Calculated properties

When AlN(10-10), with one NH2 on each top Al and one H on each top N, after adsorbing 8.6 HF per nm² (surface unit cell of 0.93 nm²) is calculated with r2SCAN+rVV10 (remark: a rebuilt layer, which a real surface needn't reach; from a provisional projection), the arithmetic mean of the H-N ICOHP over added H atoms bonded to 1 N is -8.88 eV and the avg. H-N bond order from ICOBI, added H on 1 N is 0.85. We ran r2SCAN+rVV10 on HCl/GaN(10-10) (2.0 molecules nm⁻² adsorbed on the clean surface) (surface unit cell of 0.99 nm²) (remark: from a provisional projection) and found that its arithmetic mean of the H-N ICOHP over added H atoms bonded to 1 N is -8.63 eV and its avg. H-N bond order from ICOBI, added H on 1 N is 0.83. When the aminated (001) face of monoclinic-phase HfO₂ carrying 3.8 bridge-bonded NH₂ and 3.8 bridge-bonded OH per square nanometer, after adsorbing 0.9 molecules of HF per square nanometer (surface unit cell of 1.05 nm²) is calculated with r2SCAN+rVV10 (remark: a rebuilt layer, which a real surface needn't reach; from a provisional projection; the starting surface has a lower form), the arithmetic mean of the H-N ICOHP over added H atoms bonded to 1 N is -8.72 eV and the avg. H-N bond order from ICOBI, added H on 1 N is 0.86. When the β-Si₃N₄(0001) surface with NH₂ and NH densities of 6.0 and 6.0 per nm², after 2.7 HF per nm² were adsorbed (surface unit cell of 1.50 nm²) is calculated with r2SCAN+rVV10 (remark: from a provisional projection), the arithmetic mean of the H-N ICOHP over added H atoms bonded to 1 N is -8.78 eV and the avg. H-N bond order from ICOBI, added H on 1 N is 0.86.